We ran MACE-MPA-0+D3(BJ) (machine-learned potential) on Ag substituting for Zn in SrZn2P2 (space group I4/mmm) (1 in 10) and found that its substitution energy is 0.37 eV.
When a Se substitutional on Sb (Se_Sb) (site 2 of 7) in ordered AlAs₀.₁₂₅Sb₀.₈₇₅ (space group P3m1) (1 in every 21 substituted) is calculated with HSE06 (remark: doubtful: it includes the strain energy of another functional's geometry), the substitution energy is 0.14 eV.
When Ba substituting for Sr in SrPdZnGa (space group R3m) (1 in 8) is calculated with PBEsol, the substitution energy is 0.11 eV.
We ran SevenNet-l3i5 (machine-learned potential) on a S substitutional on N (S_N) (site 2 of 3) in SrZnC₂N₄ (space group P2₁/m) (1 in every 16 substituted) and found that its substitution energy is 0.84 eV.
When a Ga substitutional on In (Ga_In) in Pd₆InSb (space group P6̄m2) (1 in every 6 substituted) is calculated with PBEsol, the substitution energy is 0.03 eV.
When a N substitutional on S (N_S) (site 1 of 2) in Nb₂S (space group C2/m) (1 in every 12 substituted) is calculated with PBEsol, the substitution energy is 1.42 eV.
We ran OFR2 on a Pd substitutional on Ag (Pd_Ag) (site 4 of 4) in Ag₄CdGe₂S₇ (space group Cc) (1 in every 8 substituted) (remark: doubtful: it includes the strain energy of another functional's geometry) and found that its substitution energy is 0.68 eV.
When an Al substitutional on In (Al_In) in HfRuRhIn (space group F4̄3m) (1 in every 8 substituted) is calculated with r2SCAN, the substitution energy is -1.05 eV.
We ran PBEsol on a Mg substitutional on In (Mg_In) in Ti₂InN (space group P6₃/mmc) (1 in every 8 substituted) and found that its substitution energy is 0.36 eV.
We ran PBEsol on a Sb substitutional on Bi (Sb_Bi) in Nb₅Bi (space group C2/m) (1 in every 4 substituted) and found that its substitution energy is -1.06 eV.
When a Co substitutional on Ti (Co_Ti) in α-TiAu (1 in every 16 substituted) is calculated with r2SCAN, the substitution energy is 1.58 eV.
We ran r2SCAN on Cu substituting for Pt in Ru5Pt4 (space group I4/mmm) (1 in 12) and found that its substitution energy is 0.77 eV.
When As substituting for Sn in TaSn2 (space group P3212) (1 in 18) is calculated with PET-OMat-S (machine-learned potential), the substitution energy is -0.12 eV.
When a Cd substitutional on Ag (Cd_Ag) in AgS₂ (space group Fmmm) (1 in every 10 substituted) is calculated with SevenNet-l3i5 (machine-learned potential) (remark: doubtful: it includes the strain energy of another functional's geometry), the substitution energy is -0.65 eV.
When an Au substitutional on Pd (Au_Pd) in Y₃PdAg₂ (space group P4/mmm) (1 in every 4 substituted) is calculated with mBEEF (remark: doubtful: it includes the strain energy of another functional's geometry), the substitution energy is -0.17 eV.
When Si substituting for Al in LuAlO3 (space group Imma) (1 in 8) is calculated with PBEsol, the substitution energy is 3.56 eV.
When a Ga substitutional on Cd (Ga_Cd) in ordered Cd₀.₂₅Zn₀.₇₅Se₀.₂₅Te₀.₇₅ (space group R3m) (1 in every 4 substituted) is calculated with BEEF-vdW, the substitution energy is 0.82 eV.
We ran rMS-RPBEl on Cd substituting for In in Cs2KInCl6 (space group Fm-3m) (1 in 4) (remark: doubtful: it includes the strain energy of another functional's geometry) and found that its substitution energy is 2.61 eV.
We ran HSE06 on a Nb substitutional on Pd (Nb_Pd) in delafossite PdCoO₂ (space group R3̄m) (1 in every 7 substituted) (remark: doubtful: it includes the strain energy of another functional's geometry) and found that its substitution energy is -1.44 eV.
When a Cs substitutional on Rb (Cs_Rb) in RbKPtTe₂ (space group Imm2) (1 in every 8 substituted) is calculated with mBEEF (remark: doubtful: it includes the strain energy of another functional's geometry), the substitution energy is 0.08 eV.
When a Cd substitutional on Ga (Cd_Ga) (site 1 of 3) in ordered Ga₀.₇₅Al₀.₂₅P₀.₅Sb₀.₅ (space group R3m) (1 in every 12 substituted) is calculated with SOGGA (remark: doubtful: it includes the strain energy of another functional's geometry), the substitution energy is 0.29 eV.
When a Lu substitutional on Y (Lu_Y) (next to 1 Pt, 2 S and 3 Se) in Y₄PtSe₂S (space group P2/m) (1 in every 16 substituted) is calculated with r2SCAN, the substitution energy is 0.38 eV.
We ran rev-vdW-DF2 on a Zr substitutional on Nb (Zr_Nb) (3-fold site) in HfNb₂WC₃ (space group R3m) (1 in every 14 substituted) (remark: doubtful: it includes the strain energy of another functional's geometry) and found that its substitution energy is 0.01 eV.
We ran PBEsol on a Re substitutional on Mn (Re_Mn) in MnAg₃Se₄ (space group I4̄2m) (1 in every 4 substituted) and found that its substitution energy is 0.84 eV.